At the r2SCAN level, zinc-blende TaC(110) surface (6.8 Å thick film) shows an average nearest-neighbour interatomic distance of 2.025 Å, a film thickness t from the outermost nuclear positions of 5.151 Å and a minimum distance between any two atoms of 2.003 Å. At the PBE level, WRuO$_4$(100) surface (space group Cmmm) (6.8 Å thick film) shows an average nearest-neighbour interatomic distance of 1.899 Å, a film thickness t from the outermost nuclear positions of 6.720 Å and a minimum distance between any two atoms of 1.783 Å. At the PBEsol level, a (001) thin film of Fe (roughly 8 Å in thickness, outermost Fe sites occupied by Co) (remark: doubtful: the cells may be in different spin or electronic states, so their differences needn't come from the stated change) shows an average nearest-neighbour interatomic distance of 2.406 Å, a thickness between the outermost atoms of 7.642 Å and a substituent–host nearest-neighbor distance in the film of 2.523 Å. According to PBEsol, TiNbO$_4$(100) surface (space group I$\bar{4}$m2) (3.9 Å thick film) has an average nearest-neighbour interatomic distance of 1.867 Å, a film thickness t from the outermost nuclear positions of 2.312 Å and a minimum distance between any two atoms of 1.783 Å. At the PBEsol level, Hf$_2$TaC$_3$(100) surface (space group C2/m) (20.4 Å thick film) shows an average nearest-neighbour interatomic distance of 2.225 Å, a film thickness t from the outermost nuclear positions of 18.29 Å and a minimum distance between any two atoms of 2.062 Å. According to PBEsol, Ag$_2$InAlSe$_4$(100) surface (space group I$\bar{4}$) (9.0 Å thick film) has an average nearest-neighbour interatomic distance of 2.435 Å, a film thickness t from the outermost nuclear positions of 9.443 Å and a minimum distance between any two atoms of 2.276 Å. According to PBE, NbPS(001) surface (space group Immm) (12.0 Å thick film) has an average nearest-neighbour interatomic distance of 2.464 Å, a film thickness t from the outermost nuclear positions of 10.76 Å and a minimum distance between any two atoms of 2.273 Å. At the PBEsol level, rock-salt LuS(110) surface (7.5 Å thick film) shows an average nearest-neighbour interatomic distance of 2.612 Å, a film thickness t from the outermost nuclear positions of 5.792 Å and a minimum distance between any two atoms of 2.564 Å. At the PBE+D3(BJ) level, an ultrathin sheet of WMoSe$_4$ (space group Pmmn) (1-layer) shows an average nearest-neighbour interatomic distance of 2.534 Å, a thickness between the outermost atoms of 3.363 Å, an a-axis lattice constant of 3.286 Å and a b of 5.692 Å. At the r2SCAN+D3(BJ) level, an ultrathin sheet of 2H-WSSe (2L) shows an average nearest-neighbour interatomic distance of 2.449 Å, a thickness between the outermost atoms of 9.619 Å and an average interlayer distance d of 6.393 Å. According to PBE, β-SrSi$_2$(110) surface (6.3 Å thick film) has an average nearest-neighbour interatomic distance of 2.618 Å, a film thickness t from the outermost nuclear positions of 4.787 Å and a minimum distance between any two atoms of 2.318 Å. At the PBE level, the (10-10) surface of Hf2S (space group P63/mmc) (11.7 Å film) shows an average nearest-neighbour interatomic distance of 2.587 Å, a film thickness t from the outermost nuclear positions of 10.51 Å and a minimum distance between any two atoms of 2.526 Å. At the PBE+D3(BJ) level, a sheet of 1T-HfSe2 (space group P-3m1) (5 layers) shows an average nearest-neighbour interatomic distance of 2.670 Å, a thickness between the outermost atoms of 27.49 Å and an average interlayer distance d of 6.077 Å. At the LDA level, IrSbS(100) surface (space group Pmn2$_1$) (7.7 Å thick film) shows an average nearest-neighbour interatomic distance of 2.351 Å, a film thickness t from the outermost nuclear positions of 5.940 Å and a minimum distance between any two atoms of 2.208 Å. According to PBEsol, CuAgBr$_2$(11$\bar{2}$0) surface (space group R3m) (6.1 Å thick film) has an average nearest-neighbour interatomic distance of 2.430 Å, a film thickness t from the outermost nuclear positions of 4.872 Å and a minimum distance between any two atoms of 2.275 Å. At the PBE level, the (111) surface of L12 Ni3Fe (space group Pm-3m) (8.2 Å film) shows an average nearest-neighbour interatomic distance of 2.451 Å, a film thickness t from the outermost nuclear positions of 6.077 Å and a minimum distance between any two atoms of 2.431 Å. According to PBE, bcc Nb(001) surface (21.5 Å thick film) has an average nearest-neighbour interatomic distance of 2.821 Å, a film thickness t from the outermost nuclear positions of 19.46 Å and a minimum distance between any two atoms of 2.750 Å. At the PBE+D3(BJ) level, an ultrathin sheet of TiPtSTe$_3$ (space group Pm) (1-layer) shows an average nearest-neighbour interatomic distance of 2.545 Å, a thickness between the outermost atoms of 3.478 Å, an a-axis lattice constant of 3.675 Å and a b of 6.209 Å. According to r2SCAN, a sheet of Ga6TeSe5 has an average nearest-neighbour interatomic distance of 2.457 Å, a thickness between the outermost atoms of 5.152 Å, an a-axis lattice constant of 3.829 Å, a b of 22.49 Å, an average distance d$_{avg}$ from Te to the 3 nearest atoms of 2.655 Å and an average distance d$_{avg}$ from Se to the 3 nearest atoms of 2.477 Å. According to PBEsol, the (110) surface of Si3C2Ge (space group C2221) (13.6 Å film) has an average nearest-neighbour interatomic distance of 2.003 Å, a film thickness t from the outermost nuclear positions of 13.36 Å and a minimum distance between any two atoms of 1.874 Å. At the PBE level, the (100) surface of LaCuOTe (space group P4/nmm) (6.3 Å film) shows an average nearest-neighbour interatomic distance of 2.427 Å, a film thickness t from the outermost nuclear positions of 4.688 Å and a minimum distance between any two atoms of 2.254 Å. According to r2SCAN+D3(BJ), an ultrathin sheet of Ga$_4$SeS$_3$ (space group Cm) (1-layer) has an average nearest-neighbour interatomic distance of 2.347 Å, a thickness between the outermost atoms of 4.703 Å, an a-axis lattice constant of 3.630 Å and a b of 6.280 Å. At the PBE level, trigonal BaSi$_2$(11$\bar{2}$0) surface (space group P$\bar{3}$m1) (10.2 Å thick film) shows an average nearest-neighbour interatomic distance of 2.748 Å, a film thickness t from the outermost nuclear positions of 8.836 Å and a minimum distance between any two atoms of 2.379 Å. At the PBEsol level, KSbO$_2$(001) surface (space group C2/c) (11.5 Å thick film) shows an average nearest-neighbour interatomic distance of 2.146 Å, a film thickness t from the outermost nuclear positions of 9.682 Å and a minimum distance between any two atoms of 1.898 Å.